Calculated properties

Task: estimate the TM result for a neutral O interstitial in Ca6NbO8 [Fm-3m] (30-atom cell, from the pure elements) (remark: doubtful: it includes the strain energy of another functional's geometry).
Answer: defect formation enthalpy ΔH_f -2.60 eV

Q: What does hybrid DFT (HSE06) give for Se(As) (site 2 of 2) in As2In7Sb5 [#1] (substitution level 1/4) (remark: doubtful)?
A: The substitutional energy is 0.04 eV.

Task: estimate the r2SCAN+D3(BJ) result for the ordered ScTe0.5Se0.5(10-10) surface [#166] (thickness t = 11.4 Å) (remark: doubtful: it includes the strain energy of another functional's geometry).
Answer: surface energy σ 1.12 J/m^2

Q: What does DFT (r2SCAN) give for the GeNi4SiSr2(10-10) surface [#164] (thickness t = 3.5 Å)?
A: The work function Φ is 3.59 eV.

Q: What does DFT (LDA) give for double perovskite Ba2MoNiO6?
A: The theoretical band-gap energy is 0.43 eV.

Q: What does r2SCAN-L give for the CoCr2(001) surface [#139] (thickness t = 11.1 Å)?
A: The work function Φ is 5.03 eV.

Q: What does DFT (LDA) give for AlMg3Sr4 [#123]?
A: The DOS within ~0.4 eV of E_F is 0.801 states/eV per atom.

Q: What does hybrid DFT (HSE06) give for Pd(Ir) (13-fold site) in Ir6MnTi5 [#71] (substitution level 1/12)?
A: The substitutional energy is 0.84 eV.